[r2SCAN+rVV10] AlSbAs (As content 10.9%) [F-43m, No. 216], randomly substituted solid solution: mixing energy = 10.0 meV per atom, enthalpic interaction parameter = 0.206 eV per shared site, volumetric mass density = 4.20 g/cc, (V − V_Vegard)/V_Vegard = -0.1 %
[r2SCAN+rVV10] Cd0.1Zn0.9SnAs2 [I-42d, No. 122], randomly substituted solid solution: mixing energy = 2.5 meV per atom, enthalpic interaction parameter = 0.111 eV per shared site, volumetric mass density = 5.57 g/cc, (V − V_Vegard)/V_Vegard = 0.0 %
[r²SCAN] Mo2.25V0.75Ge [Pm-3n], random alloy: mixing energy = -46.7 meV per atom, enthalpic interaction parameter = -0.332 eV per shared site, net spin magnetic moment per atom = 0.00 Bohr magnetons per atom, volumetric mass density = 9.32 g/cc, (V − V_Vegard)/V_Vegard = -0.1 %
[r2SCAN+rVV10] ZrTeS [P-3m1, No. 164], randomly substituted solid solution: mixing energy = 20.8 meV per atom, enthalpic interaction parameter = 0.125 eV per shared site, volumetric mass density = 4.98 g/cc, (V − V_Vegard)/V_Vegard = 4.6 %
[r²SCAN] (Ga0.625Al0.375)2O3 [R-3c, No. 167], randomly substituted solid solution: mixing energy = 10.4 meV per atom, enthalpic interaction parameter = 0.111 eV per shared site, volumetric mass density = 5.60 g/cc, (V − V_Vegard)/V_Vegard = 0.1 %
[r²SCAN] Gd0.75Y0.25NbO4 [C2/c, No. 15], randomly substituted solid solution: mixing energy = 0.5 meV per atom, enthalpic interaction parameter = 0.017 eV per shared site, volumetric mass density = 6.52 g/cc, (V − V_Vegard)/V_Vegard = 0.0 %
[r²SCAN] Cu3AsSSe3 [I-42m], random alloy: mixing energy = 5.2 meV per atom, enthalpic interaction parameter = 0.056 eV per shared site, volumetric mass density = 5.40 g/cc, (V − V_Vegard)/V_Vegard = 0.1 %
[r²SCAN] Sc0.25Hf0.75Al3 [Pm-3m], random alloy: mixing energy = -5.7 meV per atom, enthalpic interaction parameter = -0.121 eV per shared site, volumetric mass density = 5.58 g/cc, (V − V_Vegard)/V_Vegard = 0.0 %